DFT results

HSE06 (relaxed in HSE06) predicts that interstitial O in amorphous In-Ga oxide (In:Ga = 1:5) (Fermi level at the conduction band minimum, against ½O2) (remark: a learned potential made the glass; not checked against measurements, and a related check on crystals missed) has a formation energy standard deviation among defect sites, charge -2 of 0.36 eV. DD-PBE0 gives an O vacancy in amorphous In-Ga-Sn oxide (In:Ga:Sn = 4:1:1) (Fermi level at the conduction band minimum, against ½O2) (remark: a learned potential made the glass; not checked against measurements; some of its traps are shallow in r2SCAN, and may ionise in a larger cell) a formation energy standard deviation among defect sites, charge 0 of 0.47 eV.